Calculated properties

At the rVV10 level, a neutral Sb-site vacancy (VSb) in GaGeSb (space group P-3m1) (24 atoms per supercell) shows an electronic DOS in a window of about ±0.4 eV centered on the Fermi energy of 0.171 states/eV per atom.
At the SevenNet-l3i5 (machine-learned potential) level, Ti4FeZn (space group P4/mmm) shows an atomic volume of 15.4 A^3/atom.
According to PBEsol, NiPdCo2 (space group P3m1) (remark: doubtful: the average over energy may be far from the value at the Fermi level itself, and can even change the other way) has an electronic DOS in a window of about ±0.4 eV centered on the Fermi energy of 1.115 states/eV per atom.
According to r2SCAN0, I substituting for At (4-fold site) in CsCaAt3 (space group Cmcm) (8.33% I) has a calculated widest band gap in the vicinity of the Fermi level of 4.720 eV and a calculated energy of the lowest unoccupied state relative to the highest occupied state of 4.720 eV.
According to DD-RSH-CAM, Y substituting for Zr in ZrO2 (space group Pca21) (1 in 8) has a calculated widest band gap in the vicinity of the Fermi level of 3.574 eV, a calculated energy of the lowest unoccupied state relative to the highest occupied state of 2.678 eV, a M_tot per cell of 1 Bohr magnetons and a largest local magnetic moment (spin contribution) of 0.542 Bohr magnetons. As measured, undoped ZrO2 (phase not stated) has a band gap of 5.8 eV (indirect).
At the r2SCAN+SOC level, a neutral Hf-site vacancy (VHf) (site 1 of 2) in NbZrHf2N4 (space group Pmm2) (32 atoms per supercell, pure elements as reference) (remark: doubtful: it includes the strain energy of another functional's geometry) shows an E_f of 2.01 eV.
At the HSE06 level, the (010) surface of Ga2AlAsSe3 (space group Cm) (7.7 Å film) shows a mean nearest-neighbor separation of 2.371 Å, a height difference between the highest and lowest nuclei in the film of 7.629 Å and a shortest interatomic distance of 2.312 Å.
According to rev-vdW-DF2, ordered Sn1.5Si0.5GeN4 (space group Cm) (remark: doubtful: it includes the strain energy of another functional's geometry) has a formation energy of -0.07 eV atom⁻¹.
At the rMS-RPBEl level, the (010) surface of Ga2Al3AsSb4 (space group Cm) (4.3 Å film) (remark: doubtful: it includes the strain energy of another functional's geometry) shows a surface energy per unit area of 0.42 J m-2.
According to PET-MAD-S 1.6 (machine-learned potential), a neutral In-site vacancy (VIn) (site 3 of 4) in ordered In0.5Ga0.5P0.25Sb0.75 (space group Cm) (48 atoms per supercell, pure elements as reference) has an E_f of 1.92 eV.
At the r2SCAN level, Au5PtNi3Sc9 (space group Cm) (short dopant–dopant distance) shows a shortest Pt–Pt distance of 3.178 Å.
At the HSE06 level, a Zn3Se2Te(010) slab (space group Cc) (12.3-Å-thick slab) shows an electron affinity of 3.51 eV.
According to HSE06, the (100) surface of In5N2P2Sb (space group I-4m2) (5.9 Å film) (remark: doubtful: it includes the strain energy of another functional's geometry) has a surface energy per unit area of 0.61 J m-2.
According to PBEsol, a (101) surface slab of lanthanum oxide bromide (LaOBr) (approx. thickness 14 Å, Y instead of the outermost La) has a VBM depth below vacuum of 4.88 eV.
At the LDA level, Ti2PS2 (space group R-3m) (remark: doubtful: it includes the strain energy of another functional's geometry) shows a formation energy of -1.37 eV atom⁻¹.
At the r2SCAN level, V6Ni6O20Cl (space group C2) (remark: doubtful: the cell's symmetry or starting geometry may have kept it from a lower structure) shows a calculated energy of the lowest unoccupied state relative to the highest occupied state of 0.000 eV.
At the AK13 level, a N-on-O substitution (NO) in CdCu2O4 (space group I4_1/a) (substituted fraction x = 1/16) shows a calculated widest band gap in the vicinity of the Fermi level of 0.712 eV and a calculated energy of the lowest unoccupied state relative to the highest occupied state of 0.712 eV.
At the HSE06 level, a neutral Au-on-Zn antisite (AuZn) in ZnAgAu2 (space group P4/mmm) (32 atoms per supercell, pure elements as reference) (remark: doubtful: it includes the strain energy of another functional's geometry) shows an E_f of 0.70 eV.
At the PBEsol level, Nb2TiN3 (space group P-6m2) shows an electronic DOS in a window of about ±0.2 eV centered on the Fermi energy of 0.407 states/eV per atom, a GH of 200.9 GPa, a VRH Young's modulus of 496.9 GPa, an elastic stiffness c11 of 576.2 GPa, an elastic stiffness c12 of 193.6 GPa and an elastic stiffness c13 of 126.3 GPa.
According to PBEsol, a neutral Zn-on-Pt antisite (ZnPt) in Zn4Cu3Pt (space group Pmma) (32 atoms per supercell) has an electronic DOS in a window of about ±0.4 eV centered on the Fermi energy of 0.287 states/eV per atom.
At the r2SCAN level, PdCu4In (space group F-43m) shows a unit-cell parameter a of 6.870 Å.
At the r2SCAN level, a W-on-Cr substitution (WCr) in Al2Rh4MnCr (space group P4/mmm) (substituted fraction x = 1/4) shows a unit-cell parameter a of 4.259 Å, a c lattice constant of 6.035 Å, a mean distance between the dopant and its 8 nearest neighbours of 2.576 Å and a relative change in mean atomic volume of 1.358 %.
According to PBEsol, a Rh-on-Mg substitution (RhMg) in B3 magnesium selenide (12.5% Rh-doped) has a M_tot per cell of 2.916 Bohr magnetons and a largest local magnetic moment (spin contribution) of 1.588 Bohr magnetons.
According to HISS, an As-on-Ge substitution (AsGe) in Co7Ti4Ge6 (space group Im-3m) (substituted fraction x = 1/12) has an electronic DOS in a window of about ±0.4 eV centered on the Fermi energy of 0.638 states/eV per atom.
At the BEEF-vdW level, CrTa2B6 (space group P6/mmm) shows an electronic DOS in a window of about ±0.4 eV centered on the Fermi energy of 0.336 states/eV per atom, a spin polarization P close to the Fermi level of 21.91 % and a largest local magnetic moment (spin contribution) of 2.224 Bohr magnetons.
According to r2SCAN, Mo3Hf (space group Immm) has a bulk modulus of 214 GPa.
According to HSE06, a Ga-on-B substitution (GaB) in AlB3N4 (space group P-43m) (substituted fraction x = 1/12) (remark: doubtful: it includes the strain energy of another functional's geometry) has a ΔE_sub of 1.82 eV.
According to HSEsol, an ordered Mg0.5Cd0.5O(010) slab (space group Pmmn) (6.7-Å-thick slab) has a calculated bandgap of 2.67 eV.
According to r2SCAN, an Al3Y2Si2(100) slab (space group C2/m) (19.8-Å-thick slab) has a mean nearest-neighbor separation of 2.649 Å, a height difference between the highest and lowest nuclei in the film of 18.37 Å and a shortest interatomic distance of 2.365 Å.
According to r2SCAN, the (101) surface of red copper oxide (Cu2O) (space group P4_32_12) (3.5-Å-thick slab) has an electron work function of 4.91 eV. As measured, Cu2O (Pn-3m) has a work function of 5.3 eV.
At the r2SCAN level, a Cd-on-In substitution (CdIn) in ordered In0.2Al0.8P0.6Sb0.4 (space group R3m) (substituted fraction x = 1/4) shows a unit-cell parameter a of 4.108 Å, a c lattice constant of 51.00 Å, a mean distance between the dopant and its 4 nearest neighbours of 2.591 Å and a relative change in mean atomic volume of -0.351 %.
At the vdW-DF2 level, a neutral Ti-site vacancy (VTi) (next to 7 Co and 7 Ti) in Co3Ti4 (space group R-3) (28 atoms per supercell) shows an electronic DOS in a window of about ±0.4 eV centered on the Fermi energy of 1.191 states/eV per atom, a spin polarization P close to the Fermi level of 12.14 %, a M_tot per cell of 5.179 Bohr magnetons and a largest local magnetic moment (spin contribution) of 0.514 Bohr magnetons.